Simulation summary

- otherwise pristine GaAs(001)-(2×4)β2, reaction C2H5* → C2H5(g) (desorption of a radical) at a surface As atom, a neighbouring As bears nothing, the dimer is a top one, 2.55 nm² cell: RPBE//r²SCAN+rVV10 (remark: not checked against measurements) reaction energy for desorption 0.91 eV